Crystal  Space group  System  Functional  Remark  Result
Ti<sub>2</sub>Zn<sub>5</sub>Si  Pbam  (100) face, 8.2 Å thick layer  r2SCAN  -  electron work function 3.54 eV
Sc<sub>2</sub>PAs  R-3m  (11-20) face, 9.4 Å thick layer  HISS  -  electron work function 4.32 eV
MnTi<sub>3</sub>C<sub>2</sub>As<sub>2</sub>  P3m1  neutral manganese on the arsenic site (next to 6 Ti), 32-atom cell, chemical potentials of the pure elements  r2SCAN  -  ΔE<sub>f</sub> 2.93 eV
Ba<sub>6</sub>Mg<sub>2</sub>In  Fmmm  (100) face, 12.1 Å thick layer  PBEsol  -  electron work function 2.58 eV
ScTaC<sub>2</sub>  Pmmn  -  WC  -  density of states within about 0.4 eV of the Fermi energy 0.165 states/eV per atom
V<sub>5</sub>Mn<sub>6</sub>Ge  Cmmm  (010) face, 12.0 Å thick layer  PBEsol  doubtful  electron work function 5.08 eV
BaSeS  Cmcm  neutral selenium monovacancy, 30-atom cell, chemical potentials of the pure elements  r2SCAN+D4  doubtful: it includes the strain energy of another functional's geometry  ΔE<sub>f</sub> 0.33 eV
In<sub>2</sub>GaAl<sub>2</sub>As<sub>5</sub>  Imm2  -  PBEsol  -  direction-averaged hole mass m<sub>h</sub> (harmonic mean) 0.102 mₑ; polycrystalline shear modulus in the Voigt-Reuss-Hill approximation 33.93 GPa; Young's modulus (Voigt–Reuss–Hill average) 86.60 GPa; ν (Hill average) 0.276; empirically estimated Vickers hardness 5.123 GPa
MgLaGa<sub>2</sub>Al  I-4m2  -  OFR2  -  density of states within about 0.4 eV of the Fermi energy 0.434 states/eV per atom
HfZr3Sn2N2  P3m1  -  r2SCAN  -  lattice parameter a 3.296 angstrom; c 14.61 angstrom
Pb<sub>8</sub>S<sub>5</sub>Se<sub>3</sub>  Pm  neutral lead on the sulfur site (site 1 of 5), 32-atom cell, chemical potentials of the pure elements  WC  doubtful: it includes the strain energy of another functional's geometry  ΔE<sub>f</sub> 3.26 eV
MgAgZn2  I4/mmm  Au substituting for Zn, 1 in 16  HSE12  -  density of states within about 0.4 eV of the Fermi energy 0.230 states/eV per atom
AuCoO<sub>2</sub>  R-3m  (11-20) face, 12.9 Å thick layer  r2SCAN+rVV10  -  magnetization M 0.22 μB/atom
Mn<sub>5</sub>Ir  P-62m  (10-10) face, 15.1 Å thick layer  PBEsol  -  surface formation energy 3.56 J/m2
WPt<sub>14</sub>Pd  P4/mmm  neutral palladium on the platinum site (site 3 of 5), 32-atom cell, chemical potentials of the pure elements  r2SCAN  -  ΔE<sub>f</sub> -0.02 eV
gunningite (H<sub>2</sub>ZnSO<sub>5</sub>)  -  -  HSE06  -  calculated largest energy gap near the Fermi level 6.553 eV; calculated gap between the highest occupied and lowest unoccupied levels 6.553 eV
NaSe  P63/mmc  -  PET-OMAD-S (machine-learned potential)  -  volume 24.7 A^3/atom
Mg<sub>2</sub>Cd<sub>3</sub>Zn<sub>3</sub>O<sub>8</sub>  Pm  -  optB88-vdW  -  calculated largest energy gap near the Fermi level 0.618 eV; calculated gap between the highest occupied and lowest unoccupied levels 0.618 eV
Co<sub>5</sub>Te<sub>6</sub>  R-3  -  r2SCAN  -  ν (Hill average) 0.280; polycrystalline P-wave velocity 4.491 km s⁻¹; transverse acoustic velocity v<sub>T</sub> in polycrystalline form 2.483 km s⁻¹; θ<sub>D</sub>^el 310.1 K
Mg<sub>2</sub>HgS<sub>3</sub>  Fdd2  (010) face, 12.1 Å thick layer  HSE06  -  calculated VBM–CBM gap 3.06 eV
ω-tantalum  P6/mmm  -  vdW-DF2  -  density of states within about 0.4 eV of the Fermi energy 1.023 states/eV per atom
CuInSTe  Cc  (010) surface, 8.2 Å film  r2SCAN  -  calculated VBM–CBM gap 1.09 eV
InGa5N5Sb  P3m1  As substituting for N (site 3 of 5), 1 in 15  PET-MAD-S 1.6 (machine-learned potential)  -  energy of substitution 1.05 eV
Nb2Zn3Ga  R-3m  neutral Ga-on-Nb antisite, 24-atom cell, from the pure elements  PET-OMAD-S (machine-learned potential)  -  ΔE<sub>f</sub> 1.62 eV
Ta3Nb2Fe  Cmmm  -  r2SCAN  -  density of states within about 0.2 eV of the Fermi energy 1.022 states/eV per atom; spin polarization P close to the Fermi level 9.20 %; maximum spin magnetic moment on a single atom 1.862 μ_B
NbWS4  P2/m  -  GFN1-xTB (tight binding)  -  calculated VBM–CBM gap 0.00 eV
SrCuZnGe<sub>2</sub>  P4/nmm  (100) face, 8.6 Å thick layer  PBEsol  -  surface formation energy 0.93 J/m2
Ti2CoNi2Si4  P3m1  (11-20) surface, 3.8 Å film  r2SCAN  -  average nearest-neighbor distance 2.262 angstrom; slab thickness between the outermost nuclei 2.120 angstrom; shortest interatomic distance 2.189 angstrom
Mg<sub>2</sub>SSe  Pmmn  (010) face, 10.6 Å thick layer  LDA  -  ionisation energy 5.16 eV
KCuH2  I-42d  Mg substituting for Cu, 1 in 8  MS1  -  maximum spin magnetic moment on a single atom 0.033 μ_B
Ba<sub>3</sub>As<sub>2</sub>S<sub>8</sub>  P-3m1  -  r2SCAN  -  volume 27.0 A^3/atom
SrAs<sub>3</sub> (strontium triarsenide)  C2/m  -  optB88-vdW  -  density of states within about 0.4 eV of the Fermi energy 0.125 states/eV per atom